First-principles data

Calculations on rhombohedral Sb in R-3m, No. 166 (-1% biaxial strain in the (0001) plane) with DFT-LDA (remark: doubtful) yield a N(E) within ~0.2 eV of E_F of 0.095 states/eV per atom. Calculations on monoclinic CoNiSb6 in C2/m, No. 12 (+2% biaxial strain in the (001) plane, other dimensions held) with DFT (PBEsol) yield a N(E) within ~0.4 eV of E_F of 0.417 states/eV per atom, a strain-induced change in total energy of 11.72 meV atom⁻¹ and an average in-plane stress (tensile positive) of 3.641 GPa.